Measurements on Mn2TiO4 (tetragonal, P4122) find a formation enthalpy of -1750 kJ/mol (298 K). manganese orthotitanate (R3m) was studied in r2SCAN+U, where its enthalpy of formation equals -2.52 eV atom⁻¹.
LaLu2O4Cl (Cmcm) was studied in PBE, where its enthalpy of formation equals -3.35 eV atom⁻¹.
Within r²SCAN, U2VN4 (I4/mmm) (no spin) is found to have an enthalpy of formation of -1.42 eV atom⁻¹.
Within r2SCAN+rVV10, KGaF3 (R-3m) is found to have an enthalpy of formation of -2.75 eV atom⁻¹.
rubidium tetrachlorocuprate (Cmce) was studied in PBE, where its enthalpy of formation equals -1.39 eV atom⁻¹.
Within r2SCAN+U, NiF3 (P6/mmm) is found to have an enthalpy of formation of -1.79 eV atom⁻¹.
K3Pt4Sn4 (I-43m) was studied in PBE, where its enthalpy of formation equals -0.44 eV atom⁻¹.
Measurements on Co3S4 (Fd-3m) find a formation enthalpy of -358.99 kJ/mol (298 K). tricobalt tetrasulfide (Fd-3m) was studied in r²SCAN, where its enthalpy of formation equals -0.54 eV atom⁻¹.
YNi4Cu (P-6m2) was studied in PBEsol, where its enthalpy of formation equals -0.31 eV atom⁻¹.
In experiments on MoSi2 (I4/mmm), the formation enthalpy is -31.48 kcal/mol (298 K). molybdenum disilicide (Cccm) was studied in PBE, where its enthalpy of formation equals -0.47 eV atom⁻¹.
Within r²SCAN, Gd5Mo2O12 (C2/m) is found to have an enthalpy of formation of -3.27 eV atom⁻¹.
Within PBE, Sr2ScO4 (I4/mmm) is found to have an enthalpy of formation of -2.76 eV atom⁻¹.
Within r2SCAN+U, NaNiZr2F11 (C2/m) is found to have an enthalpy of formation of -3.59 eV atom⁻¹.
Within r²SCAN, Sc4Sn3S12 (P2/m) is found to have an enthalpy of formation of -1.33 eV atom⁻¹.
Within r²SCAN, RaBiO3 (Fm-3m) is found to have an enthalpy of formation of -1.94 eV atom⁻¹.
Sr2ZnTeO6 (C2/m) was studied in HSE06, where its enthalpy of formation equals -2.05 eV atom⁻¹.
Measurements on CaCO3 (calcite, R-3c) find a formation enthalpy of -1206.9 kJ/mol, or -2.5017 eV/atom. Within r²SCAN, calcium carbonate (P2_1/c) is found to have an enthalpy of formation of -2.43 eV atom⁻¹.
Within r²SCAN, LiCrSe (P4/nmm) is found to have an enthalpy of formation of -0.73 eV atom⁻¹.
Within PBE, CsAgCu2Se2 (C2/m) is found to have an enthalpy of formation of -0.47 eV atom⁻¹.
When RbBr (Fm-3m) is measured, the formation enthalpy is -394.59 kJ/mol (298 K). rock salt rubidium bromide (Fm-3m) was studied in PBE, where its enthalpy of formation equals -1.77 eV atom⁻¹.
Within HSE06, RbSbF6 (R-3) is found to have an enthalpy of formation of -2.67 eV atom⁻¹.
Within r2SCAN+rVV10, NaPb2GdTe4 (I4/mmm) is found to have an enthalpy of formation of -0.99 eV atom⁻¹.
Within r2SCAN+rVV10, YPdBC (P4/nmm) is found to have an enthalpy of formation of -0.64 eV atom⁻¹.
CaNiRh2B2 (Cmmm) was studied in r²SCAN, where its enthalpy of formation equals -0.57 eV atom⁻¹.